First-principles data

[r2SCAN] Cu at the hcp Ru (213̄1) twin grain boundary, one impurity atom per 0.93 nm² (remark: only its sign was checked against measurements; the host has moments that may be an artifact): change in Griffith work of interfacial separation per solute atom (Rice-Wang, negative if embrittling), solute kept at the site where cleavage finds it = -0.76 eV, ΔW_sep per unit area, no solute redistribution after cleavage = -0.13 J m⁻²
[RPBE] tin at the Σ5 (210)[001] symmetric tilt grain boundary in bcc molybdenum, one impurity atom per 0.89 nm² (remark: only its sign in r2SCAN was checked against measurements): change in Griffith work of interfacial separation per solute atom (Rice-Wang, negative if embrittling), solute kept at the site where cleavage finds it = -1.40 eV